{"formula": "freestanding Hf₀.₅Zr₀.₅O₂ membrane with (001) faces and 6 cation layers, derived from the tetragonal P42/nmc polymorph", "case": "2×1 periodicity, adsorbate-free, plane-by-plane Hf/Zr alternation, hkl relative to a 3.6 × 3.6 × 5.2 Å cell", "xc": "PBEsol on r2SCAN+rVV10 geometries", "remark": "not checked against measurements", "energy of the crystal that it was cut from relative to the bulk monoclinic (P21/c) phase [meV per cation]": 106.7}
{"formula": "the gas-phase reaction Sb(NiPr2)3 → Sb(NHiPr)(NiPr2)2 + propene", "xc": "ωB97M-V//PBE0-D3(BJ)", "remark": "not checked against measurements", "reaction enthalpy at 298 K [kJ/mol]": 47.3, "Gibbs energy of reaction at 298 K and 1 bar [kJ/mol]": -14, "Gibbs energy of reaction at 500 K and 1 bar [kJ/mol]": -55, "Gibbs energy of reaction at 700 K and 1 bar [kJ/mol]": -95}
{"formula": "gas-phase reaction ZrCpMe3 → ZrCpMe2 + Me", "xc": "a collision-limit estimate on ωB97M(2)//PBE0-D3(BJ)", "remark": "not checked against measurements", "log10 of an upper bound on the high-pressure rate constant in s⁻¹ (200 °C)": -15.5, "log10 of an upper bound on the high-pressure rate constant in s⁻¹ (300 °C)": -9.7, "log10 of an upper bound on the high-pressure rate constant in s⁻¹ (400 °C)": -5.6}
{"formula": "gas-phase reaction BiH2Et → BiH + C2H6", "xc": "CCSD(T)//PBE0-D3(BJ)", "remark": "not checked against measurements; spin-orbit coupling is treated only roughly", "reaction enthalpy at 298 K [kJ/mol]": -23.9}
{"formula": "thermal ALD of CoSi2 on Si-terminated CoSi2(111) from Co(iPr-amd)2, then Si2H6", "case": "doses: 10 Pa for 2 s then 100 Pa for 10 s, with 5 s purges, iPr-amd: N,N'-diisopropylacetamidinate", "xc": "a mean-field microkinetic model on RPBE//rev-vdW-DF2 (worse than guessing on published processes)", "remark": "this model missed its lab check; growth from the precursor alone may be false; the precursor already loosens a ligand as it lands; the model has no sink for the precursor's carbon, so any that stays limits growth; the precursor may be bound too weakly, as this method favours another spin; saturation is unsure, as dense layers rebuild the surface; no growth of CoSi2; that may be false, as this functional puts deposition too far uphill", "net Co growth per cycle (100 °C) [atoms/nm²]": 0.00, "net Si growth per cycle (100 °C) [atoms/nm²]": 0.00, "net Co growth per cycle (200 °C) [atoms/nm²]": 0.00, "net Si growth per cycle (200 °C) [atoms/nm²]": 0.00, "net Co growth per cycle (300 °C) [atoms/nm²]": 0.00, "net Si growth per cycle (300 °C) [atoms/nm²]": 0.00}
{"formula": "baddeleyite-type hafnium oxide", "case": "hydrogen–hydrogen complex (Hᵢ–Hᵢ), spin state with total moment 0 μB for defect charge 0 and 1 μB for defect charge -1", "xc": "r²SCAN", "remark": "one charge is never the lowest (negative U); one vibration describes it poorly; one charge would lose its carrier to a band; the host also self-traps holes; such values missed their lab check", "emission width at 0 K (hole capture at charge -1) [eV]": 0.62}
{"formula": "amorphous SiO2 with one OH group to six Si (modelled as Si36O75H6)", "case": "one CH4 molecule, at one cell's lowest site, centred 3.3 Å from the nearest atom of the undisturbed glass, closest contact H to O 2.73 Å", "xc": "PBE0-D3(BJ) on r2SCAN+rVV10 geometries", "remark": "not checked against measurements; the glass is a bond-switching model", "solution energy (from the free gas, negative if bound) [eV]": -0.39}
{"formula": "the reaction BF* → B* + F* on Mo(111)", "xc": "harmonic transition-state theory on optB88-vdW//rev-vdW-DF2", "remark": "the same calculation in rev-vdW-DF2 missed its lab check on barriers", "log10 of the forward rate constant in s⁻¹ (200 °C)": 5.2, "log10 of the forward rate constant in s⁻¹ (300 °C)": 6.4, "log10 of the forward rate constant in s⁻¹ (400 °C)": 7.3, "log10 of the backward rate constant in s⁻¹ (300 °C, per site at unit coverages)": 5.0}